DFT results

ωB97M-V/C-PCM//B3LYP-D4 gives the aqueous cleavage of the Si-O bond of Si(CH2Cl)(OH)2-OSiH3 (a cluster model of a low-k film or a silane's monolayer) by water (helped by H3PO4) (3 further explicit waters, etchant at 1 mol/L, associative path) (remark: this method missed its lab check) a G(reactant complex) − G(separated reactants) at 25 °C of 14.6 kJ/mol, a ΔG<sub>IM</sub> relative to the sum of the isolated reactants (adduct intermediate, T = 25 °C) of 95.0 kJ/mol and a Gibbs free energy change from the separated reactants to the product complex at 25 °C of 33.0 kJ/mol.